We ran PW6B95-D3(BJ)//ωB97X-D3(BJ) on gas-phase ligand exchange between CrO2Cl2 and SiH2I2 to form CrO2ClI and SiH2ClI (remark: not checked against measurements) and found that its reaction enthalpy at 298 K is -27.0 kJ/mol.

We ran RPBE//r2SCAN+rVV10 on the etch step (*Si)2SiI2 + I(g) → (*Si)SiI3 + *Si• (I• breaking the Si-Si back bond; once the site has reacted with 1 HI) on Si(111):H with one H per top Si (surface unit cell of 1.15 nm²) (remark: r2SCAN+rVV10 missed its lab check on barriers; a barrierless path may exist; a lower path may exist; its electronic state is in doubt; semilocal DFT tends to lower or remove radicals' barriers; the path was followed in a higher electronic state) and found that its activation barrier (from the adsorbed state) is 0.79 eV and its reverse barrier is 0.60 eV.

We ran r2SCAN on r2SCAN+rVV10 geometries on a surface Ga atom (bonded to 3 As, and to O of the adsorbate; 0.5 Å below the adsorbate-free surface's top heavy atom) beside reacted H2O2 (split into H2O (on Ga) and O (on As and Ga)) on bare GaAs(110) (coverage 0.74 per nm²) (remark: other products may be lower) and found that its Bader charge of Ga (ground state) is 0.82 e and its Bader charge of Ga (with the core hole, counting its charge) is 0.78 e.

We ran binary-encounter-Bethe (BEB) theory on G0W0 levels//ωB97X-D3(BJ) on gaseous Ge(NHMe)(NEtMe) (name: (ethylmethylamido)(methylamido)germanium) (remark: not checked against measurements) and found that its electron-impact ionization rate coefficient (Maxwellian electrons, kT = 2 eV) is 8.7e-16 m³/s, its electron-impact ionization rate coefficient (Maxwellian electrons, kT = 3 eV) is 5.8e-15 m³/s, its electron-impact ionization rate coefficient (Maxwellian electrons, kT = 5 eV) is 3.3e-14 m³/s and its electron-impact ionization rate coefficient (Maxwellian electrons, kT = 10 eV) is 1.6e-13 m³/s.

When C on O's site next to Cl on O's site in monoclinic ZrO2 in P21/c (charge -2, spin 1/2, on the O site with 4 Zr at a mean 2.21 Å and the O site with 3 Zr at a mean 2.09 Å, about C1 symmetry, nucleus: Zr with 6 O at 2.11 to 2.28 Å and 1 Cl at 2.41 Å, with the most spin) is calculated with HSE06 (remark: hardly checked against measurements for such a metal; much of the isotropic part may be the PAW potential's error; the isotropic part is numerically unsure by about 3 MHz; the orbital term is left out, and may be large; the isotropic part lacks core polarization), the principal ⁹¹Zr hyperfine value (smallest in size) is 39.1 MHz, the principal ⁹¹Zr hyperfine value (middle in size) is 59.7 MHz and the principal ⁹¹Zr hyperfine value (largest in size) is 80.1 MHz.

When C diffusion along the Σ5 (210)[001] symmetric tilt grain boundary in fcc Ir is calculated with GGA-PBEsol (remark: the same calculation in r2SCAN missed its lab check), the activation energy including any defect formation (along [001]) is 1.04 eV, the activation energy including any defect formation (along [1-20]) is 1.46 eV, the activation energy in the easiest direction minus the bulk's is -0.70 eV and the activation energy in the easiest direction minus the bulk's, plus the segregation energy is -2.41 eV.

We ran harmonic transition-state theory on r2SCAN+rVV10//rev-vdW-DF2 on the reaction Al(CH3CH(CH2)CH3)3* → Al(CH3CH(CH2)CH3)2* + CH3CH(CH2)CH3* on Al/Ni-terminated NiAl(110) precovered with 6.1 Cl per nm² (1.64 nm² cell) (remark: the same calculation in rev-vdW-DF2 missed its lab check on clean surfaces' barriers; the saddle has no imaginary mode on a rigid slab; the layer rearranges into a higher form than its reference, and a lower one may exist; the search may have missed a lower arrangement of the layer; the saddle is mainly another motion than the bond's breaking; may be too fast, as any rise to the separated fragments isn't counted) and found that its log10 of the reaction probability per collision from the gas (300 °C, if the layer doesn't block it) is -1.4.

When the reaction vtms* → Si(CH3)2(CHCH2)* + CH3* on Al/Cu-terminated η2-CuAl(001) (axes b < c < a) (vtms: vinyltrimethylsilane, SiC5H12) is calculated with harmonic transition-state theory on optB88-vdW//rev-vdW-DF2 (remark: the same calculation in rev-vdW-DF2 missed its lab check on barriers), the log10 of the forward rate constant in s⁻¹ (200 °C) is -4.2, the log10 of the forward rate constant in s⁻¹ (300 °C) is -1.3, the log10 of the forward rate constant in s⁻¹ (400 °C) is 0.8, the log10 of the backward rate constant in s⁻¹ (300 °C, per site at unit coverages) is -3.4 and the log10 of the reaction probability per collision from the gas (300 °C) is -3.6.

We ran harmonic transition-state theory on optB88-vdW//rev-vdW-DF2 on the elementary step Mo(CH2CHCHCH2)3* → Mo(CH2CHCHCH2)2(CH2CHCCH2)* + H* on CH2CHCHCH2-covered Mo(110) with 1.7 preadsorbed CH2CHCHCH2 per nm² (1.75 nm² surface supercell) (remark: the same calculation in rev-vdW-DF2 missed its lab check on clean surfaces' barriers; may be too fast, as any rise to the separated fragments isn't counted) and found that its log10 of the forward rate constant in s⁻¹ (200 °C) is 6.2, its log10 of the forward rate constant in s⁻¹ (300 °C) is 7.4 and its log10 of the forward rate constant in s⁻¹ (400 °C) is 8.2.

When the Si2Cl6* → SiCl2SiCl3* + Cl* step on Ni/Si-terminated NiSi(111) carrying 1.9 preadsorbed N,N'-dimethylacetamidinate (Me-amd) ligands per nm² (1.54 nm² cell, Me-amd: N,N'-dimethylacetamidinate) is calculated with harmonic transition-state theory on optB88-vdW//rev-vdW-DF2 (remark: the same calculation in rev-vdW-DF2 missed its lab check on clean surfaces' barriers; the search may have missed a lower arrangement of the layer; may be too fast, as any rise to the separated fragments isn't counted), the log10 of the forward rate constant in s⁻¹ (200 °C) is 7.8, the log10 of the forward rate constant in s⁻¹ (300 °C) is 8.7, the log10 of the forward rate constant in s⁻¹ (400 °C) is 9.3 and the log10 of the reaction probability per collision from the gas (300 °C, if the layer doesn't block it) is -0.7.

We ran r²SCAN on a sulfur substitutional on oxygen neighboring a zinc substitutional on gallium (S_O–Zn_Ga) in monoclinic gallium oxide (q = +1, sites: O (3 Ga at 1.84–1.94 Å) and Ga (6 O at 1.94–2.07 Å)) (remark: such values missed their lab check) and found that its initial-state O 1s binding-energy shift from the perfect crystal (one atom 3.1 Å from the defect's centre, the higher in value of 2 sorts there) is 0.29 eV, its initial-state O 1s binding-energy shift from the perfect crystal (one atom 3.3 Å from the defect's centre) is -0.04 eV, its initial-state O 1s binding-energy shift from the perfect crystal (one atom 3.9 Å from the defect's centre) is 0.52 eV, its initial-state O 1s binding-energy shift from the perfect crystal (one atom 5.3 Å from the defect's centre) is 0.55 eV, its initial-state O 1s binding-energy shift from the perfect crystal (one atom 5.5 Å from the defect's centre) is 0.76 eV and its initial-state O 1s binding-energy shift from the perfect crystal (one atom 6.3 Å from the defect's centre) is 0.56 eV.

When C trapped at a vacancy of N in Nb2N in P-31m (the lowest of the inequivalent N sites, C next to 6 Nb, including the vacancy's formation, C taken from CH4 with release of H2, removed N referred to the pure element) is calculated with PBEsol on rescaled r2SCAN geometries (remark: not checked against measurements), the solution energy (without zero-point energy) is 2.62 eV and the solution energy (with zero-point energy from r2SCAN) is 2.09 eV.